First-principles data

As measured, Ta (Im-3m) has a density of 16.6 g/cm³ (bulk). Calculations on Ta (Fm-3m) with PBE yield a calculated density of 15.96 g cm⁻³, an avg. NN distance rNN of 2.986 Å, an a of 4.222 Å and an average Ta-site bond length (12 nearest neighbors) of 2.986 Å.